Simulation summary

When Zn_Al defect near the interface between amorphous Al2O3 and the amorphous InGaZnO4 beneath it (at a depth of 4.9 Å in amorphous Al2O3 from interface 2, 5-fold coordinated by O) is calculated with HISS (remark: one site in one model; shallow levels aren't counted), the stable charge with the Fermi level at the VBM of amorphous InGaZnO4 is 1 e and the stable charge with the Fermi level at the CBM of amorphous InGaZnO4 is -1 e.